Computed values

## Sc4HfTiCo6 (space group I4/mmm)
r²SCAN results
remark: doubtful
net magnetic moment: 0.21 μB/atom

## MgSiO3 (magnesium metasilicate) (space group Ibam)
r²SCAN results
calculated smallest direct gap: 5.407 eV
lab value: MgSiO3 (enstatite, Pbca): band gap = 8.8 eV (300 K, normal-incidence specular reflectance)

## Bi6ZrHf2Ca3 (space group C2/m)
PET-OMAD-S (machine-learned potential) results
shear modulus (Hill average): 26.46 GPa
Young's modulus (Hill average): 68.14 GPa
highest zone-centre vibration of the computed cell: 178.7 cm⁻¹
energy of mixing from CaZrBi2 and CaHfBi2 in the R-3m structure: 0.035 meV/atom
Poisson's ratio (Hill average): 0.287
longitudinal speed of sound in a polycrystal: 3.184 km/s

## ordered Al0.5In0.5O (space group I4mm)
r²SCAN results
formation energy: -2.08 eV/atom